Compound, Symmetry, Theory, Result
monoclinic SiAs2Se5, #14, r²SCAN+rVV10, magnetic moment per atom 0.00 Bohr magnetons per atom
Cs2SrSnI6, P21/c, r2SCAN, D_calc 4.38 g cm⁻³; formation energy with respect to competing phases -2 meV per atom; cohesive energy (E_coh) 2.89 eV/atom